{"compound": "A-type lanthana", "system": "H_i–O_i, charge 0, spin 1/2, about Cs symmetry, nucleus: La with 7 O at 2.32 to 2.68 Å, 2.32 Å from the atom with the most spin", "method": "DD-PBE0 on HSE06 geometries", "remark": "this charge is never the stable one; the isotropic part lacks core polarization", "A_iso(¹³⁹La) [MHz]": 167, "anisotropic HF constant b of ¹³⁹La (defined by A∥ = a + 2b) [MHz]": 20.8}